Simulation summary

r2SCAN run on α-quartz SiO₂ in P3₂21, S at the O position, charge 0, C1 symmetry, atom: the defect's S, with 2 Si as neighbours finished: Si–S–Si bond angle = 113 °